We ran rev-vdW-DF2 on the band of the Si-O stretch of OH bonded to Si (mixed with the bend of OH bonded to Si; the lower in wavenumber of 2 such; one mode per cell) at the reacting site before the step O-HfCl2(OH)* + H2O → O-HfCl(OH)2* + HCl (earlier: HfCl4 binds at O-H and loses Cl as HCl, then H2O replaces the grafted group's Cl with OH, releasing HCl) on (101) surface of α-cristobalite SiO2 with 4.9 Q³ silanols/nm² (1.6 nm² cell) (remark: not checked against measurements) and found that its absolute IR intensity A per cell (E-field perpendicular to the surface) is 45 km/mol.